First-principles data

an adlayer of CH3C on Al-terminated Al3Ta(110), 1.4 nm² cell / optB88-vdW//rev-vdW-DF2 (remark: not checked against measurements) / adsorbate formation energy averaged over the layer, 0.7 nm⁻², with chemical potentials set by CH4(g) and H2(g): 1.98 eV / adsorbate formation energy averaged over the layer, 2.9 nm⁻², with chemical potentials set by CH4(g) and H2(g): 1.98 eV / adsorbate formation energy averaged over the layer, 4.3 nm⁻², with chemical potentials set by CH4(g) and H2(g): 2.00 eV / adsorbate formation energy averaged over the layer, 5.7 nm⁻², with chemical potentials set by CH4(g) and H2(g): 2.16 eV
the gas-phase reaction Sn(NMe2)4 + NH3 → Sn(NH2)(NMe2)3 + HNMe2 / transition-state theory on PBE0-D3(BJ) (remark: not checked against measurements; the barrier from the reactants' complex may be much higher) / base-10 logarithm of the per-molecule reaction rate in s⁻¹ at 200 °C and p(co-reactant) = 100 Pa: -0.6 / base-10 logarithm of the per-molecule reaction rate in s⁻¹ at 300 °C and p(co-reactant) = 100 Pa: 0.1 / base-10 logarithm of the per-molecule reaction rate in s⁻¹ at 400 °C and p(co-reactant) = 100 Pa: 0.5
Ni5Ga3Sn2 in Cmcm, r2SCAN structure, axes a < c < b / LAK + Boltzmann transport with a constant mean free path (remark: the same calculation in r2SCAN missed its lab check; so anisotropic that a polycrystal's value can lie far from the mean) / initial slope dρ_H/dB of the ordinary Hall resistivity for B ∥ a at 295 K (negative if electron-like): 4.17 ×10⁻¹⁰ m³/C / ordinary Hall coefficient for B ∥ b and ωcτ ≪ 1 at 295 K (RH < 0 for electrons): -0.118 ×10⁻¹⁰ m³/C / RH (ordinary, B → 0, B ∥ c, T = 295 K, negative if electron-like): 0.350 ×10⁻¹⁰ m³/C / orientationally averaged weak-field ordinary Hall coefficient at 295 K: 1.47 ×10⁻¹⁰ m³/C
V_Ga–2H near the a-Al2O3/a-InGa3Zn2O8 interface, 2.2 Å into the amorphous InGa3Zn2O8 from interface 1 / r²SCAN (remark: one site in one model; the defect moves or rebonds away from this site; not checked against measurements) / energy gained by binding 2 separate interstitial H atoms from 5.5 Å into a-InGa3Zn2O8 (positive if bound), EF at the middle of the a-InGa3Zn2O8 band gap: 0.93 eV / Eb (positive = bound) vs. 2 isolated interstitial H atoms 5.5 Å into a-InGa3Zn2O8, EF at the CBM of a-InGa3Zn2O8: 0.93 eV